Computed values

We ran r²SCAN on Pt replacing Ir (Pt_Ir) (site 1 of 2) in Sc2Ir3Rh3B4 in P2/m (1-in-6 replacement) and found that its a-axis lattice constant is 5.321 Å, its b lattice parameter is 3.093 Å, its lattice parameter c is 9.307 Å, its mean distance between the dopant and its 4 nearest neighbours is 2.211 Å and its ΔV_atom/V_atom is 0.448 %.
We ran r²SCAN on Ni15PdPt16 in I4/mmm and found that its a-axis lattice constant is 7.663 Å and its lattice parameter c is 14.46 Å.
We ran r²SCAN on Sn replacing Sb (Sn_Sb) in Mg2RhCoSb2 in C2/c (1-in-8 replacement) and found that its a-axis lattice constant is 8.554 Å, its b lattice parameter is 12.42 Å, its lattice parameter c is 6.010 Å, its mean distance between the dopant and its 10 nearest neighbours is 2.887 Å and its ΔV_atom/V_atom is 0.069 %.
We ran GGA-PBEsol on a (100) surface slab of Ti2In5 (around 10 Å in thickness) and found that its a-axis lattice constant is 2.970 Å, its b lattice parameter is 9.926 Å, its average distance from each atom to its closest neighbor is 2.882 Å and its out-of-plane distance between the outermost atoms is 9.137 Å.